Al8RuFe3Ti4 (space group P-43m) by WC (remark: doubtful: it includes the strain energy of another functional's geometry) -> ΔH_mix relative to TiRuAl2 (F-43m) and TiFeAl2 (F-43m) 2.816 meV atom⁻¹